Cl on O's site in amorphous Ga-Zn oxide (Ga:Zn = 1:1), at an O site originally bonded to Ga at 1.85 Å, Ga at 1.89 Å, Zn at 1.97 Å; HSE06 (relaxed in HSE06) (remark: a learned potential made the glass; not checked against measurements; one site in one model; one of its charges may have a lower form; includes a lasting rearrangement of the glass); transition level ε(-1/+1) measured down from the CBM -0.27 eV